compound  space group  method  incompressibility [GPa]
rhombohedral Cd2HfO6Ti  #146  MACE-MPA-0 (machine-learned potential)  111
tetragonal AlSb2Ti  #115  SevenNet-l3i5 (machine-learned potential)  48
NbAl  Cmmm  r2SCAN meta-GGA  154
NiGe  P63/mmc  DFT (PBE)  137